Crystal; Symmetry; System; Functional; Remark; Result
ZnO; P6_3mc, no. 186; I1 stacking fault on (0001); DFT-r2SCAN; -; "expansion normal to the fault 0.012 Å; step in an electron's potential energy across the fault (going towards the cation face) -0.082 eV"
amorphous InGaZnO4 with an O vacancy, quenched at a rate of 270 K/ps; -; average for O sites with 4 In nearest neighbors; DFT-r2SCAN; "a learned potential made the glass; not checked against measurements"; energy relative to the average O site (charge +2) -0.54 eV
metathesis reaction SiH2Cl2 + Al(CH3)3 → SiHCl2CH3 + AlH(CH3)2 in the gas phase; -; -; PBE0-D3(BJ)//ωB97X-D3(BJ); not checked against measurements; reaction enthalpy at 298 K -16.1 kJ/mol
CH3CH2CH2(ads) → CH3CHCH2(ads) + H(ads) on Ni-terminated δ-Ni2Si(100) (axes b < a < c); -; -; r2SCAN+rVV10//rev-vdW-DF2; the same calculation in rev-vdW-DF2 missed its lab check; activation barrier from the adsorbed reactant 0.13 eV
clean TiN(100); -; "reaction Ru(dmbd)(CO)3 → Ru(CO)3* + dmbd* (Ru(dmbd)(CO)3 = tricarbonyl(2,3-dimethylbutadiene)ruthenium) at a full inhibitor layer of butanal (bound by butanal → C4H7O* + ½ H2; 5.6 per nm²), less one molecule per cell,, surface cell area 1.78 nm²"; optB88-vdW//r2SCAN+rVV10; "not checked against measurements; from a constrained structure, not a true saddle; the inhibitors move aside, over an unknown barrier"; "transition-state energy (relative to the separated reactants) 3.32 eV; shift of the transition-state energy by the inhibitor (inhibited less uninhibited surface, each at its best site) 4.24 eV"
protolytic equilibrium [As(OH)3] ⇌ [AsO(OH)2]⁻ + H⁺ in aqueous medium; -; -; PBE0-D3(BJ)/SMD//B3LYP-D4 with no outer waters and a literature proton hydration energy; "the same calculation in ωB97M-V/SMD missed its lab check; the method's mean absolute error on like measurements is 4.1 log units"; pKa at 25 °C 15.5
Si2N2O; Cmc21; C on N's site next to O on N's site, charge +1, C1 symmetry, atom: the defect's C, with 3 Si as neighbours; DFT-r2SCAN; -; "single-atom (Einstein) wavenumber (stiffest axis, with all other atoms held) 947 cm-1; single-atom (Einstein) wavenumber (middle axis, with all other atoms held) 875 cm-1; single-atom (Einstein) wavenumber (softest axis, with all other atoms held) 438 cm-1"
clean Mo(110); -; "surface Mo atom (bonded to 14 Mo; 2.1 Å below the surface's top heavy atom; one of 16 alike)"; r2SCAN+rVV10; -; "shortest bond length Mo-Mo 2.65 Å; longest bond length Mo-Mo 3.15 Å"
β-Si3N4; -; Si-site Ta, charge 0, spin 1/2, about Cs symmetry, nucleus: Si with 4 N at 1.70 to 1.73 Å, 3.2 Å from the atom with the most spin; DD-PBE0 on HSE06 geometries; -; net spin on the atom (in its Voronoi cell) 0.007 electrons
tetragonal (P42/nmc) HfO2; -; clamped to the polar phase's (111) plane at -3% biaxial strain, in its own lowest orientation; r2SCAN+rVV10; the tetragonal cell is distorted, and is tetragonal only on average; "mean Bader charge of Hf 2.72 e; mean Bader charge of O -1.36 e"
gas-phase reaction [ZnH(NEtMe)]2 → 2 ZnH(NEtMe); -; -; r2SCAN-D4//PBE0-D3(BJ); not checked against measurements; dissociation enthalpy at 298 K 139.1 kJ/mol
a-InGaO (In:Ga = 1:1); -; "In atom (with a share of the trapped electrons; neighbours O at 2.12, 2.32, 2.37, 2.42 and 2.51 Å; nearest metal In at 2.93 Å; 1.87 Å from the defect) at an O vacancy holding one H (charge -1; as H on metal; the missing O was bonded to 3 In; nearest metals In at 1.7 Å, In at 1.9 Å, In at 2.4 Å, Ga at 3.4 Å and In at 3.4 Å)"; HSE06 on r2SCAN geometries; "such values missed their lab check, which had only other elements; a learned potential made the glass; metals trap two of the electrons, and in HSE06 such forms are almost never as stable as charge +1"; "quadrupole coupling C_Q of ¹¹⁵In -311 MHz; field-gradient asymmetry η 0.29"
(11-21)[1-100] symmetric tilt grain boundary of hcp Hf; -; -; DFT-r2SCAN; this method missed its lab check; "grain boundary energy 0.418 J/m²; excess volume per area -0.04 Å"
substrate-free Hf0.5Zr0.5O2 film with a thickness of 8 cation layers, cut parallel to the (011) plane of the polar Pca21 crystal; -; polar axis c, Hf and Zr in alternate planes, in-plane lattice relaxed, with areas as cut, with 1 × (OH⁻ added on the positive face and H⁺ added on the negative face) per 37 Å² cell; r2SCAN+rVV10; "not checked against measurements; rough, as the bare film leaves this phase"; energy change from the bare film (per pair of charges put on the faces, taking up H2O, negative if favorable) 0.042 eV
H:In0.5Ga0.5P(001)-2×2; -; "reaction In(CH3)3(g) + H* → In(CH3)2* + CH4(g) (exchange with a surface group; the molecule's C atom bonds to the surface group's H atom, and the rest of the molecule stays on the surface) at a surface P atom, a single H on every dimer, surface cell of 1.28 nm²"; transition-state theory on RPBE//r2SCAN+rVV10; "not checked against measurements; one random arrangement of the alloy"; "log10 of the rate of crossing the barrier in s⁻¹ (from the gas at 1 Torr, per free site, 400 °C) -4.9; log10 of the rate of crossing the barrier in s⁻¹ (from the gas at 1 Torr, per free site, 550 °C) -4.0; log10 of the rate of crossing the barrier in s⁻¹ (from the gas at 1 Torr, per free site, 700 °C) -3.3"
gaseous AcOtBu⁺; -; doublet, cation of: tert-butyl acetate; ωB97X-D3(BJ); -; zero-point energy 4.688 eV
reaction Ru(Me-amd)* + O* → Ru(CH3NC(CH3)NCH2)* + OH* on Ru(10-15); -; Me-amd: N,N'-dimethylacetamidinate; rev-vdW-DF2; this method missed its lab check; activation barrier from the separately adsorbed reactants 1.58 eV
gaseous Mo(PhEt); -; name: (ethylbenzene)molybdenum; ωB97X-D3(BJ); -; "Hirshfeld charge on the Mo atom 0.41 e; Hirshfeld charge on the ethylbenzene ligand -0.41 e"
SrCu4As2; R-3m, no. 166; r2SCAN-relaxed structure; DFT-r2SCAN; -; "product ρλ of resistivity and mean free path (constant mean free path, along a) 29.8 ×10⁻¹⁶ Ω m²; product ρλ of resistivity and mean free path (constant mean free path, along c) 38.3 ×10⁻¹⁶ Ω m²; product ρλ of resistivity and mean free path (constant mean free path, from the conductivity's mean over directions) 32.2 ×10⁻¹⁶ Ω m²"
N2 interstitial in amorphous In-Zn oxide with a cation ratio of In:Zn = 1:3; -; at a site beside a void where it rests at charge 0 as an N2 molecule, with N bonded to Zn at 2.06 Å, and N bonded to Zn at 2.46 Å, Fermi level at the conduction band minimum, against N2 gas; HSE06 (relaxed in HSE06); "a learned potential made the glass; not checked against measurements; without dispersion; one site in one model"; formation energy (charge 0) 1.89 eV
OH/H-terminated Si0.5Ge0.5(100) (OH on Si and H on Ge of each dimer, alternating sides along the row); -; "C atom (in C5H8O2; bonded to 3 H and C; one of 2 alike) of reacted acetylacetone (enol) (inserted into a surface Ge-Si bond), at a coverage of 0.82/nm²"; r2SCAN on r2SCAN+rVV10 geometries; "one random arrangement of the alloy; other products may be lower"; "Bader charge of C (ground state) 0.01 e; Bader charge of C (with the core hole, counting its charge) -1.09 e; adsorbate's gain of Bader electrons with the core hole (which overstates the charge transfer) 0.26; range of the initial-state C 1s shifts over the like atoms (highest less lowest) 0.23 eV"
SnS-type SnSe monolayer; -; at +2% strain along the zigzag axis with the other axis held, in a form with no polar shift, on the polar form's lattice; DFT-PBEsol; "not checked against measurements; the polar form is unstable"; energy relative to the polar form 0.16 meV per 4-atom cell
Cu; Fm-3m, no. 225; pair of substitutional fluorine (replacing copper) and interstitial nitrogen atoms, supercell size: 108 sites; PBEsol on rescaled r2SCAN geometries; not checked against measurements; binding energy (of the most stable configuration found, positive if they attract) 0.281 eV
atomic Sc adsorbed on Al/Sc-terminated Al3Sc(111); -; -; optB88-vdW//rev-vdW-DF2; the same calculation in rev-vdW-DF2 missed its lab check; formation energy (against Sc(s)) 0.45 eV
Si-I; -; Cu substitutional, total magnetization (μB): 1 for q = 0, 0 for q = -1; HISS + one-dimensional multiphonon theory with HSE06 coupling; "the spin is unsure; a lower electronic state was found; a real capture probably passes through an excited state; from an extrapolated curve; such values missed their lab check badly, and real capture can be far faster"; direct multiphonon capture cross-section at 300 K (electron capture at charge 0) 4.2e-16 cm²
the gas-phase abstraction SiHCl3 + OH → SiCl3 + H2O; -; -; PW6B95-D3(BJ)//ωB97X-D3(BJ); -; reaction enthalpy at 298 K -110.4 kJ/mol
an O vacancy in amorphous In-Ga-Zn oxide (In:Ga:Zn = 1:1:4); -; mean over O sites bonded to 1 Ga + 3 Zn; DFT-r2SCAN; "a learned potential made the glass; not checked against measurements"; energy relative to the average O site (charge +2) 0.20 eV
LiF(100) facet; -; reaction Li* + F* + C2H6(g) → Li vacancy + Li(C2H5)(g) + HF(g) at a top Li atom (originally bonded to 5 F), 1.18 nm² supercell; rev-vdW-DF2//r2SCAN+rVV10; r2SCAN+rVV10 missed its lab check on which materials etch; overall reaction energy per atom removed 6.59 eV
*Ti(C2H4)I3 → *TiI3 + *C2H4 on the Al-terminated (110) facet of Al3Ti; -; -; harmonic transition-state theory on rev-vdW-DF2; "this method missed its lab check on barriers; the program warned about an electronic state"; "log10 of the forward rate constant in s⁻¹ (200 °C) 8.8; log10 of the forward rate constant in s⁻¹ (300 °C) 9.6; log10 of the forward rate constant in s⁻¹ (400 °C) 10.2; log10 of the backward rate constant in s⁻¹ (300 °C, per site at unit coverages) 11.0"
clean AlN(10-10); -; "band of the Al-N stretch of NH bonded to Al and N (mixed with the skeletal bend at NH2 bonded to Al and N; one mode per cell) at the reacting site after the step N2H4(g) → N2H3* + H* (at two bonded surface atoms (bare Al and bare N)), 1.2 nm² surface cell"; r2SCAN+rVV10; "not checked against measurements; the product may have lower forms"; infrared intensity (per cell, field normal to the surface) 5.8 km/mol
cadmium–barium neutral-atom pair in isolation; -; lowest state identified, spin-unrestricted SCF; scalar-relativistic r2SCAN; -; "net number of unpaired spins (1.5 Å apart) 2; net number of unpaired spins (1.6 Å apart) 2; net number of unpaired spins (1.8 Å apart) 2; net number of unpaired spins (2 Å apart) 2; net number of unpaired spins (2.2 Å apart) 2; net number of unpaired spins (2.4 Å apart) 2"
tetragonal (P42/nmc) HfO2 with Y on 6.25% of the cation sites and Ta on 6.25% of the cation sites; -; clamped to the polar phase's (001) plane at -2% biaxial strain, in its own lowest orientation, one quasi-random Hf28Y2Ta2O64 cell; r2SCAN+rVV10; "not checked against measurements; the tetragonal cell is distorted, and is tetragonal only on average"; mean optical permittivity 4.70